formula  symmetry  method  remark  result
Pt₄Ti₃  I4/mmm, no. 139  DFT (PBEsol)  -  E_f -0.82 eV atom⁻¹
Ta2MnAu9  P4/mmm  optPBE-vdW  -  E_f 0.18 eV atom⁻¹
AuHf₃  P4/mmm, no. 123  DFT (r2SCAN)  doubtful  mean atomic volume 20.6 A^3/atom
O₁₂UY₆  R3̄, no. 148  hybrid DFT (HSE06)  -  calculated minimum direct energy gap 3.821 eV